DFT results

At the AM05 level, LaBiAl2O6 in R32 (remark: doubtful: it includes the strain energy of another functional's geometry) shows a ΔEf of -2.65 eV atom⁻¹.
According to DFT-PBE, HfNbCN in P3m1 has a ΔEf of -0.70 eV atom⁻¹.
At the DFT-PBE level, ordered PtSi0.25Ge0.75 in Pm (remark: doubtful: it includes the strain energy of another functional's geometry) shows a ΔEf of -0.50 eV atom⁻¹.
According to PBE+U, Ni2CrP2O9 in Iba2 has a ΔEf of -2.13 eV atom⁻¹.
According to DFT (LDA), Sn2CdO3 in P4/nmm has a ΔEf of -1.13 eV atom⁻¹.
According to PET-MAD-S 1.6 (machine-learned potential), CuTa in Cmcm (remark: doubtful: it relaxed to a cell whose proportions differ from the given one's by over 8%) has a ΔEf of 0.07 eV atom⁻¹.
According to DFT-r2SCAN, ordered Hf0.25Ti0.75GeSi in C2 has a ΔEf of -0.43 eV atom⁻¹.
According to DFT (LDA), Hf4In2CN in P-3m1 (remark: doubtful: it includes the strain energy of another functional's geometry) has a ΔEf of -1.04 eV atom⁻¹.
At the DFT-r2SCAN level, Zr3SiO8 in Amm2 shows a ΔEf of -3.35 eV atom⁻¹.
According to DFT-PBE, a sheet of Ge2Sc2S5 has a ΔEf of -1.10 eV atom⁻¹.
At the rev-vdW-DF2 level, WVMo2Te8 in P3m1 shows a ΔEf of -0.21 eV atom⁻¹.
According to DFT-PBE, Ru4CuAl5 in P-6m2 (remark: doubtful: it includes the strain energy of another functional's geometry) has a ΔEf of -0.38 eV atom⁻¹.